According to r²SCAN ΔSCF, the complex formed by substitutional Hf on the Ga site and substitutional Li on the Ga site (HfGa–LiGa) in β-gallium sesquioxide (#12) (charge -1, on the Ga site with 6 O at 1.94 to 2.07 Å, atom: Hf with 6 O at 1.94 to 2.24 Å, part of the defect) (remark: such values missed their lab check, which had only other elements; the frozen core may make Hf's shifts 10 to 20% too large) has a Hf 4f binding energy minus that of hafnium substituting for gallium in charge state +1 of -1.10 eV, an initial-state Hf 4f binding-energy shift with respect to the Hf_Ga defect with charge +1 of -1.12 eV and a final-state screening term in ΔE_B(Hf 4f) relative to Hf_Ga(q = +1) of 0.02 eV.
At the LAK on r²SCAN geometries level, an In atom (bonded to 6 O; 3.99 Å from the defect) at an O vacancy holding two H (charge 0; as two H on metals; the missing O was bonded to 3 In and 1 Zn; nearest metals In at 1.7 Å, Zn at 2.3 Å, In at 2.4 Å, In at 2.7 Å and In at 3.6 Å) in amorphous InZnO_x (In/Zn = 1/3) (remark: such values missed their lab check, which had only other elements; a learned potential made the glass) shows a nuclear quadrupole interaction constant C_Q(¹¹⁵In) of -171 MHz.
At the r²SCAN+rVV10 level, the etch step *AlF2 + *O + HF(g) + H2O(g) → *AlF2-F + *O-H + H2O(g), where F is shared with Al (HF splitting its H-F bond over AlF2 and O, with H2O as the proton's relay) on a-Al2O3 (7.2 F/nm²) (initial coordination shell of the Al atom at the site: 2 F at 1.65 and 1.72 Å, 2 O at 1.79 and 1.82 Å, supercell area 1.11 nm²) (remark: one patch of a glass that a learned potential made; one site of one small amorphous model; other bonds change too; the molecule first splits at other atoms; the saddle covers only a later part of the step; the surface is metastable, as it has a lower form) shows a zero-point energy correction to the barrier relative to the adsorbed reactant of 0.04 eV and a ΔZPE (separated reactants → TS) of 0.23 eV.
At the HSE06 level, an Al vacancy near the interface of pseudomorphic Al0.25Ga0.75N on GaN(0001) (3.5 Å into the Al0.25Ga0.75N from interface 2, the N face, (000-1), of GaN against Al0.25Ga0.75N, at a site bonded to 4 N) (remark: one site in one model; this method missed its lab check) shows a defect transition level above the valence band of GaN for charge -2 → -3, without lattice relaxation after the transition of 2.87 eV, an E_rel (q: -2 → -3, after the vertical transition) of 0.71 eV, a defect transition level above the valence band of GaN for charge -3 → -2, without lattice relaxation after the transition of 1.60 eV, an E_rel (q: -3 → -2, after the vertical transition) of 0.56 eV and a total mass-weighted displacement, -2/-3 of 1.8 amu^½ Å.
According to r²SCAN+rVV10, monoclinic (P21/c) ZrO2 with Nd on 6.25% of the cation sites and compensating vacancies on 1.56% of the O sites (clamped to the polar phase's (111) plane at 0% biaxial strain, in its own lowest orientation, one quasi-random Zr30Nd2O63 cell) has a mean Nd charge state from Bader partitioning, positive for electron loss of 2.19 e.
At the r²SCAN+rVV10 level, polar orthorhombic (Pca21) ZrO2 with Mg on 3.12% of the cation sites and Nb on 6.25% of the cation sites (stress-free, one quasi-random Zr29Nb2MgO64 cell, lowest unconstrained path found for polarization reversal in 32 formula units) (remark: not checked against measurements) shows an energy barrier for polarization reversal of 31.3 meV per formula unit.
According to rev-vdW-DF2//r²SCAN+rVV10, the reaction Cu* + Hacnac(g) → Cu(acnac)* + H* (on O) (acnac = 4-iminopent-2-en-2-olate) at a top Cu atom (originally bonded to 3 O) on bare CuO(111) (1.39 nm² cell) (remark: not checked against measurements; its electronic state is in doubt; r2SCAN+rVV10 distorts this crystal's cell) has a reaction energy of the ligand's uptake of -1.33 eV.
According to RPBE on rescaled r²SCAN geometries, an unsupported (100) film with a thickness of 0.42 nm, made of orthorhombic Cu3Al (#59) (a shorter than b, 2 atomic layers, 300 K, current along [001]) (remark: not checked against measurements) has a ballistic electrical conductance per unit width with a rigid -0.2 eV shift of the Fermi level of 4.41 G₀/nm, a ballistic electrical conductance per unit width with a rigid -0.1 eV shift of the Fermi level of 4.90 G₀/nm, a ballistic electrical conductance per unit width with a rigid +0.1 eV shift of the Fermi level of 6.72 G₀/nm and a ballistic electrical conductance per unit width with a rigid +0.2 eV shift of the Fermi level of 6.56 G₀/nm.
At the PBEsol on rescaled r²SCAN geometries level, cleavage along the (0001) plane of hexagonal IrAl3 (#194) (Na3As-type, cut at an interlayer spacing of 1.24 Å, symmetric Al termination) (remark: not checked against measurements; may depend on the slab's thickness) shows an ideal work of separation to form two surfaces relaxed with (1×1) periodicity of 3.16 J/m^2.
According to HSE06-D3(BJ)//r²SCAN+rVV10 with a ωB97M-V cluster correction, the etch step (*Ge)2(*GeBr)GeBr + F(g) → (*Ge)2GeBrF + *GeBr• (F• breaking the Ge-Ge dimer bond) on Ge(100)-(2×1), with one Br on each dimer atom (1.28 nm² cell) (remark: r2SCAN+rVV10 missed its lab check on barriers; a barrierless path may exist; any barrier to the etchant's arrival is left out; its electronic state is in doubt; semilocal DFT tends to lower or remove radicals' barriers; the saddle covers only a later part of the step) has a transition state energy with respect to the separated reactants of -2.34 eV.
According to RPBE on r²SCAN geometries, the recoil ejection of Hf from the surface of aminated monoclinic HfO2(001), with 3.8 bridging NH2 and 3.8 bridging OH per nm² (kick along the outward normal to the Hf atom, which has 5 Hf-O and 1 Hf-N bonds to the surface and lies 2.15 Å below the highest atom, 1.06 nm² cell at 0 K) (remark: not checked against measurements) has a ΔE for removal of neutral Hf to infinity (all atoms frozen) of 21.19 eV.
At the r²SCAN+rVV10 level, Zn-Zr co-doped wurtzite GaN with 16.7% Zn and 16.7% Zr on the cation sites (film orientation (0001), biaxial strain 0%, one Ga32Zn8Zr8N48 SQS, switching path: uniform, via layered hexagonal) (remark: this method missed its lab check; real films switch at far lower fields) shows an intrinsic coercive field from max. dE/dP along the path, forward switching of 30.6 MV/cm and a homogeneous-switching coercive field from the path's steepest slope, backward of 30.5 MV/cm.
At the optB88-vdW//rev-vdW-DF2 level, the reaction CH3OH* → CH2OH* + H* on Ir(211) precovered with 1.6 (MeCp) per nm² (1.82 nm² cell) (remark: not checked against measurements) shows a reaction energy relative to isolated adsorbed species, without coadsorbate interactions of -0.57 eV.
At the r2SCAN level, nickel interstitial at the 90-degree Si-core basal-plane Shockley partial in hexagonal carborundum (SiC) (#186) (4H polytype, Burgers vector 1/3⟨1-100⟩, line along ⟨11-20⟩, glide plane (0001), core structure: glide set, with the single-period reconstruction, one defect per 12.3 Å of line) (remark: this method missed its lab check in Si; the clean core has a lower form, which was corrected for) shows a binding energy to the dislocation (positive = attractive) at a Fermi level 0.51 eV above the VBM of 2.35 eV and a binding energy to the dislocation (positive = attractive) at a Fermi level 2.07 eV above the VBM of 2.02 eV.
According to LAK on r²SCAN+rVV10 geometries, 2H-MoTe2 (P63/mmc) with a substitutional Zr_Mo density of 5.4×10²⁰ cm⁻³ (4.17% of the Mo sublattice) (bulk layered, fixed cell of the undoped crystal (r2SCAN+rVV10), periodic neutral dopants, C2v site, SOC excluded) (remark: not checked against measurements; another form is close in energy, and other methods may prefer it) has an E_c(K) − E_CBM in the undoped host of 0.172 eV, a change on doping of the K conduction-band valley energy relative to E_C of 0.016 eV and an energy depth of the K valence valley under the valence band edge, undoped host of 0.025 eV.
At the rev-vdW-DF2 level, Ru(dmbd)(CO) adsorbed on Al/Ru-terminated RuAl(110) (dmbd: 2,3-dimethylbutadiene) shows a net atoms-in-molecules (AIM) charge of the adsorbate of -0.98 e, an adsorption-induced work function change at a coverage of one adsorbate per 1.01 nm² of -0.79 eV and a highest harmonic wavenumber of the adsorbate of 3107 1/cm.